Simulation summary

## TaMnRh6 (P4/mmm)
SevenNet-l3i5 (machine-learned potential) results
elastic constant C44: 104.8 GPa
Poisson's ratio (Hill average): 0.344
longitudinal speed of sound in a polycrystal: 5.181 km/s
transverse speed of sound in a polycrystal: 2.527 km/s
elastic Debye temperature: 346.5 K

## Fe2ZrGe2 (I4/mmm)
PET-OMat-S (machine-learned potential) results
elastic constant C44: 67.42 GPa
Poisson's ratio (Hill average): 0.351
longitudinal speed of sound in a polycrystal: 5.353 km/s
transverse speed of sound in a polycrystal: 2.565 km/s
elastic Debye temperature: 348.4 K

## Li2BaCrO4 (I-42m), lattice fixed to that of Li2SrCrO4
SevenNet-l3i5 (machine-learned potential) results
elastic constant C44: 22.09 GPa
Poisson's ratio (Hill average): 0.363
longitudinal speed of sound in a polycrystal: 5.779 km/s
transverse speed of sound in a polycrystal: 2.681 km/s
elastic Debye temperature: 390.9 K

## V4InAlC2 (P-6m2)
PET-OMat-S (machine-learned potential) results
elastic constant C44: 120.9 GPa
Poisson's ratio (Hill average): 0.205
longitudinal speed of sound in a polycrystal: 7.052 km/s
transverse speed of sound in a polycrystal: 4.297 km/s
elastic Debye temperature: 604.7 K

## Sc2Rh4Ag2B (I4/mmm)
MACE-MPA-0 (machine-learned potential) results
elastic constant C44: 36.69 GPa
Poisson's ratio (Hill average): 0.359
longitudinal speed of sound in a polycrystal: 4.844 km/s
transverse speed of sound in a polycrystal: 2.271 km/s
elastic Debye temperature: 306.8 K

## NiMn2TiO6 (R3)
PET-OMat-S (machine-learned potential) results
elastic constant C44: 70.93 GPa
Poisson's ratio (Hill average): 0.298
longitudinal speed of sound in a polycrystal: 7.340 km/s
transverse speed of sound in a polycrystal: 3.939 km/s
elastic Debye temperature: 596.9 K

## Mg2La2Sb2As (I4/mmm)
MACE-MPA-0 (machine-learned potential) results
elastic constant C44: 18.41 GPa
Poisson's ratio (Hill average): 0.272
longitudinal speed of sound in a polycrystal: 4.118 km/s
transverse speed of sound in a polycrystal: 2.305 km/s
elastic Debye temperature: 248.3 K

## AuCo2InSn4 (P-3m1)
MACE-MPA-0 (machine-learned potential) results
elastic constant C44: 34.75 GPa
Poisson's ratio (Hill average): 0.301
longitudinal speed of sound in a polycrystal: 3.808 km/s
transverse speed of sound in a polycrystal: 2.030 km/s
elastic Debye temperature: 245.2 K

## Sc3Al (Pm-3m), lattice fixed to that of Sc3Sn
LDA results
elastic constant C44: 48.78 GPa
Poisson's ratio (Hill average): 0.217
longitudinal speed of sound in a polycrystal: 5.989 km/s
transverse speed of sound in a polycrystal: 3.602 km/s
elastic Debye temperature: 429.0 K

## Au3AgIn2 (P3m1)
PET-OMat-S (machine-learned potential) results
elastic constant C44: 37.67 GPa
Poisson's ratio (Hill average): 0.412

## ordered Hg0.6Zn0.4S (I-4m2)
Stillinger-Weber (force field) results
elastic constant C44: 20.00 GPa
Poisson's ratio (Hill average): 0.369
longitudinal speed of sound in a polycrystal: 4.019 km/s
transverse speed of sound in a polycrystal: 1.831 km/s
elastic Debye temperature: 216.5 K

## iron palladium (R-3m)
SevenNet-l3i5 (machine-learned potential) results
elastic constant C44: 39.58 GPa
Poisson's ratio (Hill average): 0.407
longitudinal speed of sound in a polycrystal: 4.960 km/s
transverse speed of sound in a polycrystal: 1.968 km/s
elastic Debye temperature: 274.7 K